Relaxed structures from a DFT study of Si on Ga's site next to a vacancy of Ga in GaP (F-43m)

They can include metastable forms, forms that only their symmetry keeps from distorting, and reference structures, such as a clean host or a free molecule. Many lattices were held, and may come from another functional. Learned potentials proposed many of the starting structures, and made any amorphous part.

A supercell with the defect (106 Ga, 108 P and 1 Si atoms, charge -1, net moment 1 μB), relaxed in HSE06:
215
Lattice="0 0 16.3558 0 16.3559 0 -16.3559 0 0" pbc="T T T"
Ga -5.423 0.002 0.005
Ga -0.008 5.438 0.006
Ga -2.72 8.183 0
Ga -16.35 10.937 -0.001
Ga -10.906 10.905 -0.001
Ga -5.43 10.923 0.009
Ga -8.167 13.629 0.007
Ga -2.63 13.733 0.074
P -9.558 1.358 1.343
P -12.298 4.043 1.329
P -1.387 4.078 1.346
P -14.998 12.32 1.342
P -1.2 15.149 1.272
P -15.021 1.342 1.38
P -4.062 1.36 1.361
P -6.814 4.083 1.361
P -14.998 6.814 1.358
P -9.552 6.805 1.356
P -4.091 6.817 1.36
P -12.274 9.546 1.361
P -6.811 9.545 1.359
P -1.359 9.554 1.358
P -9.54 12.265 1.362
P -4.059 12.296 1.353
P -12.279 14.977 1.357
P -6.807 14.995 1.362
Ga -10.922 2.712 2.714
Ga -5.434 2.709 2.709
Ga -0.047 2.705 2.711
Ga -13.645 5.429 2.706
Ga -8.181 5.444 2.719
Ga -2.725 5.445 2.716
Ga -10.914 8.175 2.719
Ga -5.452 8.178 2.723
Ga -0.003 8.184 2.721
Ga -13.648 10.936 2.697
Ga -8.177 10.902 2.725
Ga -2.727 10.918 2.725
Ga -10.909 13.628 2.721
Ga -5.437 13.629 2.726
Ga -0.08 13.684 2.672
Ga -13.661 16.324 2.717
Ga -2.671 16.287 2.664
Ga -8.181 16.351 2.715
P -1.387 1.347 4.089
P -12.283 1.35 4.077
P -6.816 1.361 4.08
P -15.007 4.072 4.074
P -9.553 4.08 4.078
P -4.091 4.086 4.087
P -12.278 6.801 4.074
P -6.82 6.811 4.085
P -1.366 6.815 4.085
P -9.546 9.536 4.085
P -4.09 9.541 4.087
P -14.992 9.551 4.077
P -12.272 12.267 4.086
P -6.814 12.266 4.087
P -1.358 12.267 4.088
P -15.012 14.97 4.088
P -9.543 14.991 4.085
P -4.083 14.999 4.084
Ga -0.003 0 5.439
Ga -13.641 2.718 5.441
Ga -8.179 2.721 5.442
Ga -2.727 2.718 5.45
Ga -10.91 5.448 5.443
Ga -5.451 5.448 5.447
Ga -0.006 5.446 5.446
Ga -13.636 8.176 5.441
Ga -8.18 8.176 5.448
Ga -10.909 10.903 5.447
Ga -0.006 10.906 5.446
Ga -13.641 13.631 5.446
Ga -2.729 13.628 5.442
Ga -10.91 16.352 5.445
Ga -5.446 16.351 5.446
Ga -2.726 8.179 5.45
Ga -5.45 10.905 5.452
Ga -8.176 13.63 5.45
P -14.998 1.36 6.815
P -9.543 1.36 6.81
P -4.088 1.36 6.823
P -12.274 4.084 6.806
P -6.818 4.086 6.811
P -1.365 4.086 6.819
P -14.994 6.807 6.815
P -9.546 6.812 6.81
P -4.09 6.814 6.815
P -12.271 9.54 6.814
P -6.816 9.54 6.815
P -1.363 9.54 6.818
P -14.994 12.263 6.817
P -9.543 12.265 6.814
P -4.089 12.268 6.819
P -12.269 14.989 6.813
P -6.816 14.993 6.819
P -1.364 14.993 6.813
Ga -8.179 0.001 8.182
Ga -2.714 -0.001 8.19
Ga -10.904 2.728 8.168
Ga -5.451 2.725 8.179
Ga -0.002 2.721 8.183
Ga -13.634 5.438 8.184
Ga -8.177 5.452 8.174
Ga -2.726 5.453 8.181
Ga -10.907 8.177 8.175
Ga -5.45 8.18 8.18
Ga -0.002 8.176 8.18
Ga -13.633 10.909 8.184
Ga -8.176 10.905 8.179
Ga -2.724 10.908 8.183
Ga -10.905 13.631 8.178
Ga -5.447 13.634 8.183
Ga -0.006 13.628 8.174
Ga -13.633 16.353 8.171
P -12.266 1.364 9.533
P -6.811 1.36 9.545
P -9.542 4.088 9.537
P -4.088 4.087 9.543
P -12.27 6.812 9.539
P -6.815 6.815 9.541
P -1.361 6.814 9.547
P -14.995 9.543 9.545
P -9.543 9.541 9.541
P -4.088 9.543 9.546
P -6.813 12.268 9.546
P -1.364 12.273 9.55
P -14.994 14.993 9.537
P -1.346 1.361 9.564
P -14.991 4.069 9.561
P -12.266 12.278 9.553
P -9.545 14.991 9.55
P -4.083 14.995 9.55
Ga -10.899 0.021 10.899
Ga -5.435 0.008 10.92
Ga -13.62 2.701 10.926
Ga -8.17 2.731 10.899
Ga -2.728 2.724 10.919
Ga -0.004 5.443 10.914
Ga -10.903 5.453 10.9
Ga -5.448 5.454 10.907
Ga -13.633 8.177 10.905
Ga -8.175 8.18 10.907
Ga -2.722 8.184 10.914
Ga -16.354 10.915 10.915
Ga -10.905 10.905 10.908
Ga -5.443 10.912 10.914
Ga -13.653 13.631 10.914
Ga -8.169 13.635 10.913
Ga -2.712 13.647 10.927
Ga -16.349 16.33 10.933
P -14.946 1.308 12.336
P -9.529 1.362 12.264
P -4.071 1.356 12.287
P -12.27 4.092 12.266
P -6.814 4.089 12.268
P -1.342 4.066 12.272
P -14.995 6.816 12.267
P -9.543 6.814 12.267
P -4.082 6.814 12.272
P -12.268 9.54 12.267
P -6.815 9.547 12.271
P -1.361 9.553 12.278
P -14.999 12.281 12.285
P -9.55 12.281 12.269
P -4.08 12.276 12.277
P -12.292 15.039 12.291
P -6.802 14.993 12.276
P -1.365 15.01 12.301
Ga -8.164 0 13.636
Ga -10.917 2.708 13.606
Ga -5.439 2.727 13.629
Ga -13.644 5.447 13.635
Ga -8.184 5.444 13.63
Ga -2.72 5.431 13.632
Ga -10.905 8.177 13.632
Ga -5.443 8.185 13.636
Ga -0.001 8.181 13.636
Ga -13.631 10.908 13.629
Ga -8.176 10.916 13.637
Si -13.657 16.282 13.645
Ga -2.648 0.083 13.72
Ga -0.085 2.648 13.716
Ga -2.693 10.947 13.653
Ga -10.914 13.63 13.652
Ga -16.284 13.724 13.675
Ga -5.419 13.653 13.655
P -12.322 1.293 14.925
P -6.805 1.362 14.995
P -15.018 4.081 14.971
P -9.559 4.067 14.989
P -4.086 4.083 14.999
P -12.273 6.812 14.991
P -6.817 6.812 14.992
P -1.363 6.811 14.993
P -14.995 9.548 14.994
P -9.54 9.542 14.992
P -4.074 9.558 14.993
P -12.272 12.265 14.998
P -6.803 12.275 14.994
P -1.33 12.33 15.004
P -9.535 14.991 14.993
P -4.05 15.008 15.006
P -15.005 15.188 15.035
P -1.219 1.243 15.154
Ga -13.706 2.672 16.316
Ga -2.676 2.659 16.278
Ga -10.922 5.435 16.349
Ga -5.447 5.446 16.35
Ga -13.665 13.695 16.275
Ga -8.174 2.719 16.351
Ga -13.636 8.181 16.354
Ga -8.178 8.176 16.354
Ga -10.922 16.327 16.352
